Crystal	Space group	Method	Volume [Å³/atom]
As4 Ga3 In3 P2	P3m1	PET-MAD-S 1.6 (machine-learned potential)	24.7
Ag4InSn2Sb	I4/mmm	DFT-r2SCAN	23.6